Computed values

## Si3N4, PKA on the Si sublattice, β-Si3N4 structure, PKA coordinated by 4 N, 182-atom supercell, 0 K, recoil direction ~3° from [0001] and 31° from the direction to a bonded neighbor, impact parameter 0.1 Å with the Si atom 2.9 Å ahead
r²SCAN molecular dynamics results
farthest excursion of the struck atom (after a recoil of 106 eV): 2.75 Å

## AlN (space group P63mc), PKA on the Al sublattice, wurtzite, coordinated by 4 N, 192-atom supercell at 0 K, recoil direction about 3° from [0001] and 3° from the direction to a bonded neighbor, impact parameter 0.1 Å with the N atom 1.9 Å ahead
r²SCAN molecular dynamics results
farthest excursion of the struck atom (after a recoil of 11.9 eV): 0.78 Å
farthest excursion of the struck atom (after a recoil of 14.3 eV): 0.84 Å
farthest excursion of the struck atom (after a recoil of 17.2 eV): 0.90 Å
farthest excursion of the struck atom (after a recoil of 20.6 eV): 1.08 Å
farthest excursion of the struck atom (after a recoil of 24.8 eV): 1.16 Å
farthest excursion of the struck atom (after a recoil of 29.7 eV): 1.22 Å

## BN (space group F-43m), PKA on the B sublattice, primary knock-on atom with 4 bonds to N, initial velocity along [1 1 0.17], 28° from head-on with a bonded neighbor, aimed 0.3 Å wide of the B atom 2.5 Å ahead, 184-atom system at 0 K
r²SCAN molecular dynamics results
farthest excursion of the struck atom (after a recoil of 42.8 eV): 3.43 Å
farthest excursion of the struck atom (after a recoil of 46.9 eV): 3.50 Å
farthest excursion of the struck atom (after a recoil of 51.4 eV): 3.56 Å

## InGaAs2, PKA on the Ga sublattice, ZB with CuAu ordering, 4 As nearest neighbours, 144-atom cell, 0 K, PKA direction ~3° off [-1-1-1], 68° off the nearest-neighbour bond, straight-line miss distance 2.2 Å at the In atom 3.5 Å ahead
r²SCAN molecular dynamics results
farthest excursion of the struck atom (after a recoil of 6.91 eV): 3.31 Å
farthest excursion of the struck atom (after a recoil of 7.57 eV): 4.16 Å
farthest excursion of the struck atom (after a recoil of 8.29 eV): 5.10 Å

## WSe2, recoiling Se atom, 2H polytype, bonded to 3 W, 150-atom cell at 0 K, at r2SCAN+rVV10's lattice, kicked along [0.7 0.3 -1 0.48], 31° from pointing at a bonded neighbour, on a line that passes 0.9 Å from the Se atom 4.6 Å ahead
r²SCAN molecular dynamics results
farthest excursion of the struck atom (after a recoil of 42.8 eV): 2.92 Å
farthest excursion of the struck atom (after a recoil of 51.4 eV): 5.04 Å
farthest excursion of the struck atom (after a recoil of 61.6 eV): 5.71 Å
farthest excursion of the struck atom (after a recoil of 67.5 eV): 6.03 Å
farthest excursion of the struck atom (after a recoil of 74 eV): 6.14 Å

## HfO2, PKA on the O sublattice, m-phase (baddeleyite), a < b < c, β = 99°, 3 hafnium neighbours, supercell of 192 atoms at 0 K, launched along [0.28 -0.91 -1], 45° from pointing at a bonded neighbour, closest approach of the path line 0.3 Å to the O atom 2.5 Å ahead
r²SCAN molecular dynamics results
remark: the pseudopotentials are a few % off in the closest collision
farthest excursion of the struck atom (after a recoil of 39.1 eV): 2.67 Å